Computed values

SiH2Cl2* dissociation into SiHCl2* and H* on Si-terminated NbSi2(10-12) with 5.2 preadsorbed I atoms per nm² (1.53 nm² of surface per periodic cell) was studied in RPBE//rev-vdW-DF2 (remark: the layer rearranges into a higher form than its reference, and a lower one may exist; the barrier may be far too high, as the top wasn't joined to the reactant; any barrier to entering the layer is left out; no saddle, as the path falls straight to the products), where its energy of the proposed path's top relative to the gas-phase reactant equals 1.02 eV.
the decomposition of surface-bound Zn(C2H5)Cl to surface-bound Zn(C2H5) and chlorine adatom on Co(0001) was studied in RPBE//rev-vdW-DF2 (remark: no saddle, as the path falls straight to the products; a reactant or product has no intact minimum), where its energy of the proposed path's top relative to the gas-phase reactant equals 0.25 eV.
Al(C2H5)3* → Al(C2H5)2* + C2H5* on Al-terminated Ni2Al3(10-11) was studied in rev-vdW-DF2 (remark: this method missed its lab check; no saddle, as the path falls straight to the products; a reactant or product has no intact minimum), where its energy of the proposed path's top relative to the gas-phase reactant equals -1.51 eV.
Within optB88-vdW//rev-vdW-DF2, RhCl(CO)2* → Rh(CO)2* + Cl* on Rh(211) with 5.6 × 10¹⁴ Cl atoms/cm² present beforehand (1.07 nm² of surface per periodic cell) (remark: the same calculation in rev-vdW-DF2 missed its lab check on clean surfaces' barriers; any barrier to entering the layer is left out; no saddle, and the path may rise further) is found to have an energy of the proposed path's top relative to the gas-phase reactant of -2.78 eV.